First-principles data

HfTi5N6 (P4/mmm) by vdW-DF3-opt1 → V/N 9.8 Å³ per atom
SbGa<sub>3</sub>P<sub>4</sub> (P3m1) by r²SCAN → crystallographic density D<sub>x</sub> 4.154 g/cc, mean nearest-neighbour distance 2.391 angstrom, a-axis length 3.855 angstrom, cell parameter along the c axis 14.13 angstrom, ⟨d⟩ from the Sb site to its 4 NNs 2.770 angstrom
Pt2Cu5Ni (I4/mmm) by r²SCAN+rVV10 → V/N 12.2 Å³ per atom
Bi<sub>2</sub>HgInSb<sub>2</sub> (Pm) by DFT-LDA → V/N 28.6 Å³ per atom